Computed values

r2SCAN+U gives Fe₁₀O₁₁ (No. 2) a mass density of 5.57 g cm⁻³ and a signed distance to the hull of all other phases (positive above) of 41 meV per atom. r2SCAN+rVV10 predicts that Pd₂S₃ (No. 59) has a mass density of 4.84 g cm⁻³, a signed distance to the hull of all other phases (positive above) of 85 meV per atom and a cohesive energy E_c of 3.93 eV atom⁻¹.